TlKIn$_{2}$O$_{2}$ [Cm]; r²SCAN; mean distance d$_{avg}$ of the 3 nearest atoms from the Tl site 3.074 Å